DFT results

crystal & symmetry & system & method & result \\
\hline
Ag2La2O5 & C2/m & neutral V_Ag defect, Ag-rich & r2SCAN & formation energy 0.7 eV \\
Sr4As2Te(111) surface & Fd-3m & terminated by half a layer of As, with Te beneath, from the bulk band edges & r2SCAN+rVV10 & ionization energy 4.9 eV \\